Calculated properties

When an interstitial N atom beneath the Rh(100) surface (weakest-bound N at 10.4 atoms/nm² (6/cell), most stable subsurface site at depth ≤ 2.15 Å, others still adsorbed) is calculated with rev-vdW-DF2 (remark: a whole plane shifted sideways, so it may depend on the slab's size; metastable, as a structure with one of the layer's atoms under the surface lies lower), the lowest of three vibrational eigenfrequencies with only the N atom free to move is 503 1/cm, the middle of the three vibrational frequencies of N (host atoms fixed) is 600 1/cm and the frozen-host frequency of the hardest of the three vibrational modes of the nitrogen atom is 689 1/cm.